[MGGAC] Ag3Al2GaS6 (space group P31m): mh* (harmonic average over directions) = 0.749 mₑ